r2SCAN-L run on Ti2Ta2Cr2C3 in No. 12 (remark: doubtful: it includes the strain energy of another functional's geometry) finished: formation enthalpy = -0.5 eV atom⁻¹
r2SCAN+rVV10 run on Ni3Se4 in No. 166 finished: formation enthalpy = -0.3 eV atom⁻¹
DFT (LDA) run on PbNiPt2O6 in No. 65 finished: formation enthalpy = -1.0 eV atom⁻¹
PET-OMat-S (machine-learned potential) run on VSeS in No. 6 (remark: doubtful: it includes the strain energy of another functional's geometry) finished: formation enthalpy = -0.8 eV atom⁻¹
DFT-r2SCAN run on Mg7Tl in P-6m2 finished: formation enthalpy = 0.0 eV atom⁻¹
PET-MAD-S 1.6 (machine-learned potential) run on MgBeZn3Se5 in No. 44 finished: formation enthalpy = -1.0 eV atom⁻¹
DFT-PBEsol run on Ga4NP2As in No. 25 finished: formation enthalpy = -0.3 eV atom⁻¹
DFT-HSE06 run on BAl3PSb3 in No. 160 (remark: doubtful: it includes the strain energy of another functional's geometry) finished: formation enthalpy = 0.1 eV atom⁻¹
DFT-PBEsol run on LiGaSnSe4 in No. 82 finished: formation enthalpy = -0.6 eV atom⁻¹
RPA@r2SCAN run on ordered Mg0.5Zn0.5CaO2 in No. 25 finished: formation enthalpy = -2.6 eV atom⁻¹
DFT-r2SCAN run on TaPd2Au in I4/mmm finished: formation enthalpy = -0.3 eV atom⁻¹
PET-MAD-S 1.6+D3(BJ) (machine-learned potential) run on P2S3 in No. 14 finished: formation enthalpy = -0.3 eV atom⁻¹ [measured: P2S3 (phase not stated): formation enthalpy -19.2 kcal/mol (relative to white phosphorus)]